DFT results

At the optB88-vdW on rev-vdW-DF2 geometries level, an ordered monolayer of the amine C8H19N (R-NH2 → RNH2*, R = octyl) on clean Ag(111) single-crystal surface (grafting density 5.56 molecules/nm², 2 per simulation cell) (remark: not checked against measurements; noisy by about 0.05 eV) shows a work function of the surface without the monolayer of 4.79 eV.

At the optB88-vdW on rev-vdW-DF2 geometries level, an ordered monolayer of the carboxylic acid C13H26O2 (R-COOH → RCOO* + ½ H2, R = dodecyl) on bare TiC(100) (5.36 molecules per nm², 1 per cell) (remark: not checked against measurements; noisy by about 0.05 eV) shows a work function of the surface without the monolayer of 4.69 eV.

According to r²SCAN+rVV10 on rev-vdW-DF2 geometries, an ordered monolayer of the amine C8H19N (R-NH2 → RNH2*, R = octyl) on bare Ir(111) (3.93 molecules per nm², 1 per cell) (remark: not checked against measurements) has a work function of the surface without the monolayer of 5.63 eV.

At the rev-vdW-DF2 level, an ordered monolayer of the amine C6H7N (R-NH2 → RNH2*, R = phenyl) on bare RuO2(110) surface (grafting density 3.4 molecules/nm², 2 per simulation cell) (remark: not checked against measurements; r2SCAN+rVV10's magnetism here may be an artefact) shows a work function of the surface without the monolayer of 5.68 eV.